Computed values

Formula; Space group; Case; Method; Remark; Result
Cu3Ni3Zr2; R32, #155; -; EAM (force field); -; volume per atom 13.5 Å^3/atom
ClHN2Pb4; R-3m, #166; -; PET-OMAD-S (machine-learned potential); -; "elastic constant C44 26.79 GPa; Poisson's ratio ν_H in the Hill approximation 0.321; speed of sound (longitudinal, polycrystalline) 2.815 km/s; isotropic aggregate V_S 1.446 km/s; elastic-constant Debye temperature T_D 179.6 K"
ordered Nb0.75Ta0.25Ti; P4/mmm, #123; constrained to the Nb3TaMo4 lattice; r²SCAN; -; bulk modulus B_0 162 GPa
PbSe4Sn2Zn; Pmm2, #25; -; PBEsol; -; E_f -0.40 eV per atom
In5Sc3; Cmmm, #65; -; HSE06; -; volume per atom 22.6 Å^3/atom
ILaSe; Pnma, #62; -; HSE06; doubtful: the result may have an error that comes from the set-up or the analysis; "theoretical density 4.294 g/cm³; c lattice constant 14.54 Å; ⟨d_NN⟩ (I site, 12-fold coordination) 4.225 Å"
Hf5In2N3; R-3m; -; PET-OMat-S (machine-learned potential); without LO-TO splitting; maximum zone-center phonon frequency (no LO-TO splitting) 518 1/cm
IrPt5; C2/m, #12; under 8 GPa; r²SCAN; -; near-Fermi-level density of states (DOS, window half-width ≈ 0.2 eV) 1.435 states/eV per atom